Crystal & Symmetry & Method & Intensity reflection coefficient at 450 nm [%] & Intensity reflection coefficient at 550 nm [%] & Intensity reflection coefficient at 633 nm [%] & Intensity reflection coefficient at 650 nm [%] \\
\hline
rhombohedral magnesium bismuth sulfide Mg$_2$BiS & R-3m & DFT (r2SCAN) & 39 & 47 & 44 & 43 \\
La6SbAs2Se3 & C2/m & r²SCAN+rVV10 & 28 & 28 & 22 & 20 \\
cubic intermetallic Ca$_{12}$Ag$_6$Ga & Im-3 & DFT (r2SCAN) & 59 & 65 & 64 & 64 \\
tetragonal intermetallic LaZn$_{11}$ & I4$_1$/amd & DFT (r2SCAN) & 68 & 71 & 70 & 69 \\
Ni8GaAs2 & Immm & DFT (r2SCAN) & 46 & 57 & 61 & 61 \\
Pd5CuAl6 & Cmmm & DFT (r2SCAN) & 40 & 25 & 73 & 79 \\
tetragonal intermetallic SrPd$_2$GaAl & P4/nmm & DFT (r2SCAN) & 66 & 70 & 74 & 75 \\
Mo3ReBe8 & P3m1 & DFT (r2SCAN) & 57 & 58 & 59 & 58 \\
orthorhombic intermetallic Mg$_3$RhZn & Pmmn & DFT (r2SCAN) & 55 & 69 & 65 & 63 \\
tetragonal Co$_2$CaSiP & I4mm & DFT (r2SCAN) & 36 & 39 & 43 & 45 \\
tetragonal intermetallic Zr$_3$Al$_5$ & I4/mmm & DFT (r2SCAN) & 53 & 56 & 58 & 57 \\
cubic intermetallic Sr$_2$AgIn & Fm-3m & DFT (r2SCAN) & 53 & 50 & 36 & 36 \\